DFT results

## YIF2 in P-3m1
r2SCAN+rVV10 results
calculated band gap: 3.0 eV

## monoclinic Ag12Cd5AlSn5MoTe12Se12 in C2
HSE06 results
calculated band gap: 0.6 eV

## PbFCl-type SrIF
HSE06 results
calculated band gap: 5.5 eV

## tetragonal ThMo2O8 in P4/mcc
HSE06 results
calculated band gap: 5.0 eV